Calculated properties

[PET-OMAD-S (machine-learned potential)] Na2LaSbTe3S [#6]: Debye temperature from elastic constants = 174.0 K
[PET-OMAD-S (machine-learned potential)] ordered BeMg2Te0.5SeS1.5 [#8]: atomic volume = 22.1 Å^3/atom
[optB88-vdW] TaWSSe3 [P3m1]: near-Fermi-level density of states (DOS, window half-width ≈ 0.4 eV) = 0.364 states/eV per atom
[HSE12s] ordered MoS1.5Te0.5 [#12], two-dimensional structure, 2-layer slab: calculated Eg (direct) = 1.772 eV
[PBEsol] Ru4NiPt3Al8 [I4/mmm]: atomic volume = 13.3 Å^3/atom
[HSE06] ScGeSe [#129], (1 0 0) surface, film thickness 7.3 Å: calculated Eg (direct) = 0.688 eV
[PBEsol] L12 TiPd3 [#221], (3 1 1) surface, film thickness 3.5 Å: surface formation energy = 2.24 J/m²
[MVS] YNi4P2 [#136], (0 0 1) surface, film thickness 7.1 Å: near-Fermi-level density of states (DOS, window half-width ≈ 0.2 eV) = 0.954 states/eV per atom
[rVV10] Sb2AsSe2 [#12], substitutional bismuth on the antimony site (BiSb) (3-fold site), 1 out of 12: ΔE_sub = -0.09 eV
[r2SCAN] MgNi2Al [#225], (1 1 0) surface, film thickness 8.3 Å: calculated band-gap energy = 0.00 eV
[MEAM (force field)] Ti2NiAl [#139], (1 0 0) surface, film thickness 8.2 Å: surface formation energy = 2.10 J/m²
[mBEEF] Sr2GaSbP [#11], (1 0 0) surface, film thickness 20.9 Å: near-Fermi-level density of states (DOS, window half-width ≈ 0.2 eV) = 0.402 states/eV per atom